First-principles data

HISS gives an O vacancy with added N near the interface of SiO2 on Si3N4 (0.2 Å into the amorphous Si3N4 from interface 1) (remark: one site in one model; the defect moves or rebonds away from this site; not checked against measurements) a binding energy of N relative to a free N atom (positive if bound), charge state +1 before and after binding of 5.55 eV and a binding energy of N relative to a free N atom (positive if bound), Fermi level at the VBM of amorphous Si<sub>3</sub>N<sub>4</sub> of 4.78 eV.
r²SCAN gives an O vacancy with added N near the interface of amorphous SiO2 on amorphous InGaZnO4 (model 2) (1.2 Å into the amorphous InGaZnO4 from interface 1) (remark: one site in one model; not checked against measurements) a binding energy of N relative to a free N atom (positive if bound), charge state +1 before and after binding of 4.07 eV and a binding energy of N relative to a free N atom (positive if bound), charge state 0 before and after binding of 4.41 eV.